First-principles data

When TS2 of HCl-mediated Zr-N bond scission in aqueous solution for the Zr(OH)3-NHZr(OH)3 cluster (oxidised Zr nitride surface model) (3 further explicit waters, etchant at 1 mol/L, its parts already together, a path on which the metal first binds the new group; at this point: Zr-N breaks) is calculated with B3LYP-D4/C-PCM, the length of the Zr–N bond to the leaving group is 3.509 Å and the magnitude of the imaginary vibrational frequency is 67 cm^-1.
We ran B3LYP-D4/C-PCM on the intermediate of HCl-mediated Zr-N bond scission in ZrF3-NH2 (cluster model of the surface oxide on Zr nitride) in water (3 further explicit waters, etchant at 1 mol/L, its parts already together, a path on which the metal first binds the new group; at this point: with the bond whole and a new group other than water on the metal) and found that its length of the Zr–N bond to the leaving group is 2.354 Å.